crystal & symmetry & system & theory & result \\
\hline
Mg2NBr & R3m & - & PBEsol & lowest optical-branch frequency at the BZ center (negative for an imaginary mode) 60.85 cm-1; mean clamped-ion dielectric constant 5.331; n_∞ (orientational average) 2.309 \\
Cs2AgAuTe2 & P-6m2 & +0.5% uniaxial strain along [0001] & BEEF-vdW & lowest optical-branch frequency at the BZ center (negative for an imaginary mode) 27.63 cm-1 \\
BaIn2O4 & I41/amd & - & r2SCAN & lowest optical-branch frequency at the BZ center (negative for an imaginary mode) 99.59 cm-1; mean clamped-ion dielectric constant 4.024; n_∞ (orientational average) 2.006; birefringence (n_e − n_o) 0.000 \\
Al5N2P2Sb & R3m & +0.75% uniaxial strain along [11-20] & PBEsol & lowest optical-branch frequency at the BZ center (negative for an imaginary mode) 41.38 cm-1 \\
In4GaP4Sb & Imm2 & at 1.5 GPa & HSE06 & lowest optical-branch frequency at the BZ center (negative for an imaginary mode) 38.82 cm-1 \\
CdGa2SiO6 & P-3m1 & - & SevenNet-l3i5+D3(BJ) (machine-learned potential) & lowest optical-branch frequency at the BZ center (negative for an imaginary mode) 32.91 cm-1 \\
PF3 & Ama2 & - & rVV10 & lowest optical-branch frequency at the BZ center (negative for an imaginary mode) 42.85 cm-1 \\
In3AlSb2As2 & R3m & +2.4% biaxial strain in the (0001) plane, other dimensions held & MACE-MPA-0 (machine-learned potential) & lowest optical-branch frequency at the BZ center (negative for an imaginary mode) 31.57 cm-1 \\
BaSrCdCl6 & Imm2 & - & HSE06 & lowest optical-branch frequency at the BZ center (negative for an imaginary mode) -64.90 cm-1 \\
YRhH6 & R-3m & - & r2SCAN & lowest optical-branch frequency at the BZ center (negative for an imaginary mode) 77.56 cm-1 \\
ZrW2S5Se & Cm & at 3 GPa & rVV10 & lowest optical-branch frequency at the BZ center (negative for an imaginary mode) 46.59 cm-1 \\
KGaSnS4 & I-4 & - & HSE06 & lowest optical-branch frequency at the BZ center (negative for an imaginary mode) 71.14 cm-1 \\
Ta3Ru & Immm & - & r2SCAN & lowest optical-branch frequency at the BZ center (negative for an imaginary mode) 130.1 cm-1 \\
CsHSe & Pm & - & rev-vdW-DF2 & lowest optical-branch frequency at the BZ center (negative for an imaginary mode) 47.97 cm-1 \\
Ca2AuAg & P4/mmm & - & optPBE-vdW & lowest optical-branch frequency at the BZ center (negative for an imaginary mode) 41.02 cm-1 \\
FeRhCoSi & F-43m & - & r2SCAN & lowest optical-branch frequency at the BZ center (negative for an imaginary mode) 218.4 cm-1 \\